Calculated properties

α-AlF3(11-20) slab, reaction Al(hfac)3* → Al vacancy + Al(hfac)3(g) at a top Al atom (originally bonded to 5 F), cell area 1.39 nm²
functional: ωB97M-V//r2SCAN+rVV10
remark: not checked against measurements; a state may be metastable
desorption energy of the etching product: 3.42 eV

chlorinated m-HfO2(-111), Cl areal density 9.2 × 10¹⁴ cm⁻², reaction Hf(CH3)4* → Hf vacancy + Hf(CH3)4(g) at a top Hf atom (originally bonded to 4 O and 3 Cl), cell area 1.31 nm²
functional: HSE06-D3(BJ)//r2SCAN+rVV10
remark: not checked against measurements; includes the strain of a crowded layer; may include a rearrangement of the surface
desorption energy of the etching product: 1.68 eV

ZnO(10-10) (wurtzite, P6_3mc, bare surface), reaction ZnCl2(NMe3)* + 2 H* (on O) → Zn vacancy holding 2 H + ZnCl2(NMe3)(g) at a top Zn atom (originally bonded to 3 O), cell area 1.34 nm²
functional: HSE06-D3(BJ)//r2SCAN+rVV10
remark: not checked against measurements; a state may be metastable
desorption energy of the etching product: 3.22 eV

bare (010) surface of β-Ga2O3, reaction GaCl3(PMe3)2* + 3 H* (on O) → Ga vacancy holding 3 H + GaCl3(PMe3)2(g) at a top Ga atom (originally bonded to 3 O), cell area 1.37 nm²
functional: HSE06-D3(BJ)//r2SCAN+rVV10
remark: not checked against measurements; a state may be metastable; the surface is metastable, as it has a lower form
desorption energy of the etching product: 3.29 eV

unmodified α-Al2O3(0001) surface, reaction Al(dmae)3* + 3 H* (on O) → Al vacancy holding 3 H + Al(dmae)3(g) (dmae = 2-dimethylaminoethoxide) at a top Al atom (originally bonded to 3 O), cell area 1.37 nm²
functional: r2SCAN+rVV10
remark: not checked against measurements; a state may be metastable; crowded by its periodic images
desorption energy of the etching product: 6.49 eV

NiCl2(10-14) carrying one additional NiCl2 formula unit, reaction Ni(PMe3)2* + 2 Cl* → NiCl2(PMe3)2(g) at the added Ni atom (originally bonded to 4 Cl), cell area 1.44 nm²
functional: r2SCAN+rVV10
remark: not checked against measurements; another spin state is close in energy
desorption energy of the etching product: 1.81 eV